First-principles data

PBEsol on HSE06 geometries run on 4H-SiC, interstitial Co, 4H polytype, charge +1, spin 1, about C3v symmetry, nucleus: Co with 6 C at 2.12 to 2.29 Å and 6 Si at 2.12 to 2.53 Å, part of the defect and with the most spin (remark: not checked against measurements) finished: ⁵⁹Co NQCC = -4.94 MHz